Computed values

formula, symmetry, system, theory, remark, result
interstitially incorporated V in amorphous W₂C, -, "relaxed from the largest voids, mean over sites", RPBE on r2SCAN geometries, not checked against measurements; a learned potential made the glass; the glass settled further at some sites, heat of solution relative to bulk V -0.37 eV
iridium monosilicide (IrSi), No. 62, "vacancy-mediated migration of Ca, on Si's site, paired with a vacancy of Si, axes b < a < c", PBEsol on r2SCAN geometries, "not checked against measurements; the whole cell distorts, so it may depend on the cell's size; an upper bound; activation energies built on it missed their lab check", "energy barrier for migration parallel to [010] 2.13 eV; upper-bound migration barrier for diffusion in the (100) plane 2.82 eV; upper limit on the migration energy for diffusion in all three dimensions 2.82 eV; highest saddle-point energy for solute jumps, relative to the most stable solute–vacancy pair 0.70 eV"
vapor-phase conversion of MoI₄ and SiH(CH₃)₃ into MoHI₃ and SiI(CH₃)₃ by exchange of ligands, -, -, r2SCAN-D4//ωB97X-D3(BJ), not checked against measurements, transition-state enthalpy relative to the separated reactants at 298 K for the triplet pathway 79.3 kJ mol⁻¹
"initially bare Mo(100), then modified (added F: 15.2 per nm²)", -, "recoil ejection of F from the surface, kick along the outward normal to the F atom, which has 2 F-Mo bonds to the surface and is outermost, 0.79 nm² cell at 0 K", DFT-r2SCAN, -, "mean F-Mo bond length between it and the substrate before the kick 2.08 angstrom; q(F) of the kicked atom (Bader partitioning, before recoil) -0.61 e; mean Bader charge ⟨q_Mo⟩ of its bonding partners before the recoil 0.89 e"
elementary step CH₃CH₂I* → CH₂CH₂I* + H* on the Ru(0001) surface precovered by 3.1 Me-amd nm⁻², -, "1.59 nm² cell, Me-amd: N,N'-dimethylacetamidinate", harmonic transition-state theory on r2SCAN+rVV10//rev-vdW-DF2, "the same calculation in rev-vdW-DF2 missed its lab check on clean surfaces' barriers; only an estimate, as no saddle converged; may be too fast, as any rise to the separated fragments isn't counted; a reactant or product has no intact minimum; further bonds break past the saddle", log10 of the forward rate constant in s⁻¹ at 200 °C 6.2; log10 of the forward rate constant in s⁻¹ at 300 °C 7.3; log10 of the forward rate constant in s⁻¹ at 400 °C 8.1
interstitially incorporated Co in amorphous La₂Hf₂O₇, -, "charge +2, mean over cells", DFT-r2SCAN, not checked against measurements; a learned potential made the glass, activation barrier for moving 10 Å from the ground-state site 1.98 eV
Ca replacing Ga near the interface between an Al₂O₃ overlayer and GaN(0001), -, "3.3 Å into the GaN from interface 1, the Ga face, (0001), of GaN against Al2O3", HISS, one site in one model; a metastable level in HSE06; involves a charge at which the stack's own anions bond to each other; the same calculation in HSE06 missed its lab check, "ε(+1/0) − E_VBM, GaN 1.15 eV"
uncoated rutile-phase GeO₂(110), -, "ordered monolayer of the alcohol C12H26O (R-OH → RO* + H*, R = dodecyl, H* on a surface anion), 4.2 molecules per nm², 3 per cell", rev-vdW-DF2, "sensitive to the slab's thickness; protons moved, so the layer isn't quite the equation's product", "number of gauche torsions along the tails, Ng 0 per cell; mean number of surface anchoring bonds 1 per molecule; average length of the bonds between the molecule's oxygen and surface germanium 1.97 angstrom"
gallium arsenide (GaAs), No. 216, "substitutional O on the As site at a perfect screw dislocation, Burgers vector 1/2⟨110⟩, line along ⟨110⟩, core structure: glide set, reconstructed with a double period, one defect per 16.0 Å of line", HSE06 on r2SCAN geometries, not checked against measurements, "lowest-formation-energy charge state in the dislocation core, EF at midgap -1 e; ground-state charge of the defect in bulk material away from the dislocation, EF at the middle of the band gap 1 e; charge transition level ε(+1/-1) at the dislocation core, relative to the bulk VBM 0.51 eV; charge transition level ε(+1/-1) in the bulk, relative to the VBM 0.97 eV"
adsorbed Al(CH₃)₂Cl on the aluminum-terminated (110) surface of Al₃Ti already bearing 3.6 N(CH₃)₂ per square nanometer, -, 1.4 nm² cell, rev-vdW-DF2, this method missed its lab check on clean surfaces; an adsorbed state may be short-lived; an adsorbate has partly split; it binds differently on the clean surface, shift in adsorption energy vs. the clean surface (positive if weaker) 0.50 eV
nickel monosilicide (NiSi), No. 62, "random distribution of F on the Si sublattice, 3.1 per 100 lattice sites, or 6% of the Si sites", DFT-PBEsol, "a cell changed shape, which a film might not allow", mass per unit volume 6.04 g/cm3; relative volume difference from the pristine crystal with the same number of sites (uncertain by 0.5 percentage points or more) 0.1 %
magnesium oxide (MgO), -, "F_O-B_Mg associate, charge +1, spin 1/2, about Cs symmetry, nucleus: O with 1 B at 1.53 Å and 5 Mg at 2.09 to 2.40 Å, 1.53 Å from the atom with the most spin, mean of 2 alike", r2SCAN on HSE06 geometries, in a test radical the isotropic part was over 25% off the all-electron value, Fermi contact hyperfine coupling a_iso of ¹⁷O -76.7 MHz; anisotropic ¹⁷O hyperfine coupling constant b (A∥ = a + 2b) -7.43 MHz
a free-standing (001) film of 6 cation layers cut from β (C2/m) Ga2O3, -, "indexed on a 12.2 × 3.0 × 5.8 Å cell, 2×1 cell, with 1 × (O replaced by 2 Cl) on each face per 37 Å² cell", PBEsol on r2SCAN+rVV10 geometries, not checked against measurements, "surface energy σ (mean of both faces, relative to the crystal and free HCl and H2O at 0 K) 0.51 J/m^2; energy relative to the bulk β (C2/m) phase and free HCl and H2O at 0 K 98.0 meV per cation; reaction energy ΔEr of the pristine film with HCl, releasing H₂O, per O replaced by 2 Cl (negative if favourable) -2.120 eV"
H₂O₂(ads) → OOH(ads) + H(ads) on Rh(111) at a PF₃ precoverage of 3.0 nm⁻², -, 1.01 nm² cell, harmonic transition-state theory on RPBE//rev-vdW-DF2, "an adsorbed state may be short-lived; only an estimate, as no saddle converged; further bonds break past the saddle", "common logarithm of the rate constant of the back reaction in s⁻¹ per site, at 300 °C and unit coverages 5.9"
"single B atom on free-standing monolayer 1H-WS₂ with two S vacancies, one per face, as close together as possible", -, -, RPBE-D3(0) on r2SCAN+rVV10 geometries, "r2SCAN+rVV10 missed the one such barrier measured; bonds of the sheet break open; only between two bound sites, not for getting free; leaving the opening costs more; partly strain, at r2SCAN+rVV10's lattice constant", energy barrier from its landing spot through the sheet to the opposite side 0.82 eV
Al-N bond breaking by H₃PO₄(aq) in AlN modeled as an Al(OH)₂(H₂O)-NH₂ cluster, -, "3 further explicit waters, etchant at 1 mol/L, a path on which the metal first binds the new group", B3LYP-D4/C-PCM, "this method missed its lab check; the metal has fewer neighbors than in many solids, so may react far more easily than its film; the metal may hold too few waters; ωB97M-V's barriers on metals are below measured ones", increase in Gibbs energy at 25 °C across the pair of points setting the barrier in ωB97M-V 35.5 kJ mol⁻¹
β-Si₃N₄(0001) covered with NH₂ (6.0 nm⁻²) and NH (6.0 nm⁻²), -, "band of the twist of NH2 bonded to Hf and Si (one mode per cell) at the reacting site after the step N-H* + Hf(NEtMe)4 → N-Hf(NEtMe)3* + HNEtMe, 1.5 nm² cell", DFT-PBEsol, not checked against measurements; the product may have lower forms, IR intensity per cell with the field normal to the surface 1.6 km/mol
isolated Ag adatom on 2 ML of pseudomorphic Ag on Pt(111), -, -, RPBE, the same calculation in r2SCAN+rVV10 missed its lab check on metal adatoms; the added element's arrangement is assumed, adsorption energy referenced to the isolated gas-phase atom (negative if bound) -1.586 eV
gas-phase abstraction Rh(EtCp)(cod) + OH → Rh(cyclo[C(CHCH3)CHCHCHCH])(cod) + H2O, -, "cod: 1,5-cyclooctadiene", PW6B95-D3(BJ)//ωB97X-D3(BJ), the same calculation in ωB97M-V missed its lab check on activation energies, "enthalpy of activation at 298 K (doublet pathway, from separated reactants) -35.4 kJ mol⁻¹"
4H-silicon carbide, -, "Mg_Si-Ge_Si associate, on the hexagonal site of Si and the quasi-cubic site of Si, net spin 2 μB at charge 0 and 1 μB at charge -1", HISS, the pair isn't bound at some charges, mass-weighted structural difference ΔQ = (Σ mi ΔR_i²)^½ between charge states 0 and -1 0.82 amu^½ Å; peak atomic displacement for the 0/-1 charge-state pair 0.07 angstrom
hydroxylated monoclinic HfO₂(001) surface (7.6 bridging OH/nm²), -, "Cl atom (in Cl2Hf; bonded to Hf) of the adsorbed product of the step O-H* + O-HfCl3* → (O)2HfCl2* + HCl (earlier: HfCl4 binds at O-H and loses Cl as HCl), coverage 0.95 per nm²", r2SCAN ΔSCF on r2SCAN+rVV10 geometries, not checked against measurements; the product may have lower forms, Cl 2p3/2 core-level shift (CLS) from the line of Cl bound to Hf in gas-phase HfCl₄ -2.41 eV; initial-state contribution to the chlorine 2p3/2 chemical shift from chlorine bonded to hafnium in HfCl₄ vapour -1.48 eV; final-state contribution to the Cl 2p3/2 core-level shift relative to Cl bonded to Hf in gas-phase HfCl₄ -0.93 eV
amorphous Ga-Zn oxide (Ga:Zn = 1:5), -, "O atom (bonded to 4 Zn at 1.94 to 2.16 Å), defect-free, quenched sample 6", HSE06 on r2SCAN geometries, such values missed their lab check; a learned potential made the glass, ¹⁷O quadrupole coupling constant (C_Q) 3.72 MHz
clean InP(110) surface, -, "neutral Ge atom on In's site, 1.47 nm² cell", rev-vdW-DF2//r2SCAN+rVV10, r2SCAN+rVV10 missed its lab check; may include the trapping of the dopant's carrier, "surface segregation energy from the 6th atomic layer, negative if favorable -0.48 eV; 6th-to-2nd-layer segregation energy, negative when segregation is favoured -0.16 eV; E_seg(6→3), negative = favourable -0.11 eV; ΔE(6→4), negative when favorable -0.01 eV"
interstitially incorporated Al in amorphous GeS₂, -, "charge 0, mean over cells", r2SCAN+rVV10 on r2SCAN geometries, not checked against measurements; a learned potential made the glass; charge or spin leaves the guest in some cells; the guest binds to a flaw of the glass in some cells; a lower path may be missing, activation barrier for moving 10 Å from the ground-state site 2.98 eV
trimolybdenum silicide (Mo₃Si), No. 223, "free-standing wire, 0.43 nm across and running along [110],, 7 atoms per repeat, as Mo5Si2, 300 K, current along the wire", PBEsol on rescaled r2SCAN geometries, not checked against measurements; functionals differ widely on its moments, ballistic conductance for a Fermi level shift of -0.2 eV 0.0372 G₀; ballistic conductance for a Fermi level shift of -0.1 eV 0.0008 G₀; ballistic conductance for a Fermi level shift of +0.1 eV 0.0012 G₀; ballistic conductance for a Fermi level shift of +0.2 eV 0.0541 G₀
F at a subsurface interstitial site of Pd(111), -, "the most weakly bound atom of an adsorbed layer of 10.1 F atoms/nm² (6 per cell), with the others left on the surface, most stable site 2.15 to 4.3 Å deep", BEEF-vdW on rescaled rev-vdW-DF2 geometries, "the same calculation in rev-vdW-DF2 missed its lab check on pure metals; metastable, as a structure with a displaced host atom lies over 1 eV lower; reference state: metastable, as a structure with a displaced host atom lies lower", energy difference ΔE with respect to F at the surface adsorption site 1.94 eV
"freestanding (110)-oriented film of rocksalt ZnO (Fm-3m, 10 cation layers thick)", -, "2×2 cell, with 5 H2O taken up on each face per 51 Å² cell", one-shot HSE06 on r2SCAN+rVV10 orbitals and geometries, not checked against measurements; some molecules are loosely bound and turn easily; sensitive to the arrangement of H, shift in bulk-based ionization potential from the bare-slab value (averaged over both surfaces) -0.31 eV
O vacancy with added NH near the interface of HfO2/SiO2 on Si(001), -, "0.1 Å into the amorphous SiO2 from interface 1, the upper (001) face of Si against SiO2", DFT-r2SCAN, one site in one model; shallow levels aren't counted, thermodynamically stable charge state across the entire band gap of Si 0.00 e
LiNbO3, R3c, "LiNbO3-type structure, in biaxial tension in (11-20), equal strains in the plane, free along its normal", DFT-r2SCAN, past the first instability in r2SCAN, effective elastic constant of the slowest sound wave at a biaxial strain of 8% -20.0 GPa; effective elastic constant of the slowest sound wave at a biaxial strain of 12% -87.2 GPa
hydroxylated α-Al₂O₃(0001) with a bridging OH density of 15.3 nm⁻², -, "band of the O-H stretch of OH bonded to two Al (the higher in wavenumber of 2 such; 3 modes per cell) at the reacting site before the step O-H* + Si(nPr)Cl3 → O-Si(nPr)Cl2* + HCl, 1.4 nm² cell", DFT-PBEsol, -, ⟨d⟩ of the stretching bonds 0.968 angstrom
silicon (Si), -, "Cᵢ-Te_Si associate, net spin 1 μB at charge +1 and 0 μB at charge 0", DFT-r2SCAN, this method missed its lab check, trap level Et − Ev (+1/0) 0.36 eV; trap depth Ec − Et (+1/0) 0.42 eV
rutile TiO2 with 2 Mg for Ti and 2 O vacancies in 8 formula units, -, "lowest arrangement found, stress-free, space group P1, the ideal rutile cell's axes a ≤ b", DFT (LDA), the same calculation in r2SCAN+rVV10 missed its lab check; the rutile cell is probably only metastable; undoped rutile TiO2 comes out much too soft, fractional soft-mode contribution to ε_ion along c 0.18